a-InGaZnO₄ (low density, 5.53 g/cc), Ga atom (neighbours O at 1.79, 1.82, 1.88 and 1.90 Å; nearest metal In at 2.96 Å; 3.01 Å from the defect) at interstitial H (charge +1; as a hydroxyl; nearest metals In at 2.6 Å, Ga at 2.6 Å, In at 3.0 Å, Ga at 3.0 Å and Zn at 3.5 Å) by LAK on r²SCAN geometries (remark: such values missed their lab check; a learned potential made the glass; includes a lasting rearrangement of the glass) => ⁷¹Ga NMR quadrupolar coupling parameter C_Q 22.2 MHz, EFG asymmetry parameter η 0.51